Q: What does r²SCAN give for tetragonal Hf4MnRu3 (P4/mmm)?
A: The enthalpy of formation is -0.6 eV atom⁻¹.

Task: estimate the r2SCAN+rVV10 result for orthorhombic Ag2Cl2HgS (Cmc2_1).
Answer: enthalpy of formation -0.5 eV atom⁻¹

Task: estimate the r2SCAN+U result for tetragonal Cu3GdO8Pb2Sr2 (P4/mmm).
Answer: enthalpy of formation -2.0 eV atom⁻¹

Experimentally, SnTe (cubic, Fm-3m) has a formation enthalpy of -61.1 kJ/mol, or -0.317 eV/atom.
Q: What does r2SCAN+rVV10 give for orthorhombic SnTe (tin telluride) (Cmcm)?
A: The enthalpy of formation is -0.3 eV atom⁻¹.

Task: estimate the r²SCAN result for BiIrS2 (R-3m).
Answer: enthalpy of formation -0.4 eV atom⁻¹

Q: What does r2SCAN+rVV10 give for orthorhombic As2K2V (Ibam)?
A: The enthalpy of formation is -0.7 eV atom⁻¹.

Task: estimate the r2SCAN+rVV10 result for monoclinic CeK3Np2Te6 (C2/m).
Answer: enthalpy of formation -1.5 eV atom⁻¹

Q: What does r2SCAN+rVV10 give for monoclinic NaSbSe3Zn (P2_1/m)?
A: The enthalpy of formation is -0.7 eV atom⁻¹.

Task: estimate the r²SCAN result for orthorhombic CuF6RbSr (Imma).
Answer: enthalpy of formation -2.9 eV atom⁻¹

Q: What does r2SCAN+rVV10 give for monoclinic CeLi2Rb2Se4 (C2/m)?
A: The enthalpy of formation is -1.6 eV atom⁻¹.

Task: estimate the r²SCAN result for monoclinic As2BaGaLi (C2/m).
Answer: enthalpy of formation -0.9 eV atom⁻¹

Task: estimate the r2SCAN+rVV10 result for C20H12Br2N2 (P-1).
Answer: enthalpy of formation 0.1 eV atom⁻¹

Q: What does r2SCAN+rVV10 give for USeBr (P-1)?
A: The enthalpy of formation is -1.7 eV atom⁻¹.

Task: estimate the r²SCAN result for orthorhombic Ga3La2Pt (Pmm2).
Answer: enthalpy of formation -0.9 eV atom⁻¹

Q: What does r²SCAN give for SrGa2Sn (Pnma)?
A: The enthalpy of formation is -0.5 eV atom⁻¹.

Q: What does r2SCAN+rVV10 give for triclinic C12H14O2 (P-1)?
A: The enthalpy of formation is -0.1 eV atom⁻¹.